First-principles data

rev-vdW-DF2 gives gaseous Re(C12H21N2)O3 (C12H21N2 has SMILES Cc1c(C(C)(C)C)n[n-]c1C(C)(C)C) (of the crystal in space group P21/c, Z = 4 (primitive cell)) a dipole moment magnitude of 7.33 D, a ⟨Re–O⟩ of 1.732 Å and a ⟨Re–N⟩ of 2.091 Å. HSE06 ΔSCF on r2SCAN+rVV10 geometries gives an F atom (bonded to 2 Zn of the surface) of reacted MoF6 (split into F5MoO (with O from the slab, on Zn) and F (on Zn)) on fluorinated wurtzite-phase ZnO(10-10) carrying 11.9 F/nm² (adsorbed at an areal density of 0.75/nm²) (remark: its lab check passed, but had no case like this; the surface is metastable, as it has a lower form; other products may be lower) a binding energy E$_{b}$ of the fluorine 1s level with respect to the vacuum level of the surface without adsorbates (calibrated to one measured line) of 691.95 eV. binary-encounter-Bethe (BEB) theory on G0W0 levels//ωB97X-D3(BJ) gives gaseous MgH (name: magnesium monohydride) (remark: not checked against measurements) a total electron-impact ionization cross section at 50 eV of 4.62 Å², a total electron-impact ionization cross section at 70 eV of 4.19 Å², a total electron-impact ionization cross section at 100 eV of 3.59 Å², a total electron-impact ionization cross section at 200 eV of 2.40 Å², a total electron-impact ionization cross section at 500 eV of 1.24 Å² and a total electron-impact ionization cross section at 1000 eV of 0.710 Å². LAK on r2SCAN geometries gives an O atom (bonded to 3 In and 1 Ga; 3.58 Å from the defect) at interstitial H (charge +1; as a hydroxyl; nearest metals Ga at 2.4 Å, Ga at 2.5 Å, Ga at 2.5 Å, Ga at 2.6 Å and In at 3.2 Å) in a-In-Ga-O (cation ratio In:Ga = 1:1) (remark: such values missed their lab check; a learned potential made the glass) a C_Q (e²qQ/h) of ¹⁷O of 4.10 MHz. r²SCAN predicts that an O atom (bonded to 4 Zn; 3.70 Å from the defect) at an O vacancy holding two H (charge +2; as one H on metal and a hydroxyl; the missing O was bonded to 2 Ga and 1 Zn; nearest metals Ga at 1.7 Å, Zn at 2.0 Å, Ga at 2.9 Å, Zn at 3.0 Å and Ga at 3.3 Å) in a-Ga-Zn-O (cation ratio Ga:Zn = 1:5) (remark: such values missed their lab check; a learned potential made the glass; the sign means little, as η is near 1) has a C_Q (e²qQ/h) of ¹⁷O of -3.64 MHz and a η$_{Q}$ of 0.94. r²SCAN predicts that the (Ge$_{\mathrm{Si}}$–H$_{\mathrm{i}}$) defect complex in β-Si$_{3}$N$_{4}$ (total magnetic moment 1 μB for q = -2 and 0 μB for q = -3, metastable configuration at q = -3) (remark: it has rearranged away from the named sites; one charge is never the lowest (negative U); the pair isn't bound at some charges; one charge would lose its carrier to a band; this method missed its lab check) has a triple acceptor level (3-/2-) above E$_{v}$ of 5.12 eV and a triple acceptor level (3-/2-) below E$_{c}$ of -0.13 eV. PBEsol on HSE06 geometries gives the (Ga$_{\mathrm{In}}$–Mo$_{\mathrm{In}}$) defect complex in bixbyite In$_{2}$O$_{3}$ (space group Ia-3) (charge +2, spin 1/2, on the In site with 6 O at a mean 2.19 Å and the In site with 6 O at a mean 2.19 Å, about C1 symmetry, nucleus: O with 1 Mo at 1.95 Å and 3 In at 2.29 to 2.32 Å, 1.95 Å from the atom with the most spin) a ¹⁷O hyperfine coupling (A$_{xx}$ + A$_{yy}$ + A$_{zz}$)/3 of -7.05 MHz, an A$_{dip}$(¹⁷O) (A∥ = A$_{iso}$ + 2A_dip) of -6.30 MHz, a C$_{Q}$(¹⁷O) of 1.95 MHz and a Voronoi atomic spin population ρ of 0.045 electrons. rev-vdW-DF2//r2SCAN+rVV10 predicts that the reaction Hf(hfac)3* + F* → Hf vacancy + HfF(hfac)3(g) at a top Hf atom (originally bonded to 6 F; already out on the surface, 6.3 Å from its lattice site) on fluorinated monoclinic HfO2(-111), with 18.3 F per nm² (in a rebuilt form of the surface, 1.31 nm² cell) (remark: not checked against measurements; crowded by its periodic images; the surface has many rebuilt forms, and lower ones may exist; the surface is metastable, as it has a lower form) has a desorption energy of the volatile etch product of 2.05 eV. HSE gives vanadium on the B site in c-BN (charge 0, spin 1, about Td symmetry, nucleus: N with 4 B at 1.54 to 1.57 Å, 3.98 Å from the atom with the most spin, mean of 12 alike) an isotropic ¹⁴N hfcc of 0.31 MHz, an axial part b of the ¹⁴N hyperfine interaction (A∥ = a$_{iso}$ + 2b) of 0.10 MHz, a ¹⁴N NQCC of -0.37 MHz, a quadrupolar asymmetry parameter η$_{Q}$ of 0.09 and a Voronoi atomic spin population ρ of 0.001 electrons. GGA-PBEsol predicts that B diffusion along the Σ3(111)[1-10] symmetric tilt GB in fcc Cu (remark: the same calculation in r2SCAN missed its lab check) has a segregation energy relative to the most stable site in bulk Cu (negative = favourable) of 0.00 eV. HISS gives O vacancy near the amorphous La$_{2}$O$_{3}$/amorphous HfO$_{2}$ interface (4.9 Å into the amorphous La$_{2}$O$_{3}$ from interface 1, site bonded to 4 La, E$_{F}$ at the VBM of amorphous La$_{2}$O$_{3}$, vs. O$_{2}$ molecules) (remark: one site in one model; not checked against measurements) a formation energy of the defect with charge q = 0 of 5.92 eV, a formation energy of the defect with charge q = -1 of 10.84 eV and a formation energy of the defect with charge q = -2 of 15.95 eV. r²SCAN predicts that Sn-substituted BAs (F-43m, B-site dopant fraction 3.12%, dopant concentration 1.1×10²¹ cm⁻³) (periodically repeated neutral dopants, lattice constants fixed at the undoped r2SCAN values, no SOC) (remark: not checked against measurements) has a ratio of free-electron concentration to dopant concentration of 1.